Computed values

With r2SCAN meta-GGA, we obtain for tetragonal SrC2 (I4/mmm) a hole self-trapping energy of 0.42 eV and a depth of the self-trapped hole's level of 1.09 eV.
With r²SCANh, we obtain for MoIn26SnP26 (F-43m, cubic) a volume of 25.9 Å³/atom.
Calculations on CsV7O16 (P-4) with r2SCAN meta-GGA yield a density of 3.67 g/cm³, an energy above competing phases of 46 meV/atom, a cohesive energy of 5.83 eV/atom and a states at Fermi level of 0.20 per eV per atom.
Calculations on β-elemental tin (I4_1/amd, tetragonal) with r²SCAN+rVV10 yield a formation energy of 0.07 eV/atom. Experiment gives Sn (grey tin, Fd-3m) a formation enthalpy of -2.09 kJ/mol, or -0.0217 eV/atom (298 K, relative to white tin).
Calculations on ThP2O7 (P1) with r2SCAN meta-GGA yield a net magnetic moment of 0.00 μB/atom.
With r2SCAN meta-GGA, we obtain for Ba4Nb9O16 (I4/mmm, tetragonal) a calculated band gap of 0.00 eV.
Calculations on KIn3As2Se2 (I-4m2, tetragonal) with evGW0 from r²SCAN yield a least direct gap by evGW0 of 1.36 eV.
Calculations on RaGe4O9 (P-6c2, hexagonal) with r2SCAN meta-GGA yield a volume of 14.4 Å³/atom.